First-principles data

Task: estimate the r²SCAN result for Hf3Ni4Bi4 (I-42m).
Answer: density 11.53 g/cc, energy relative to competing phases -2 meV per atom and cohesive energy 4.63 eV atom⁻¹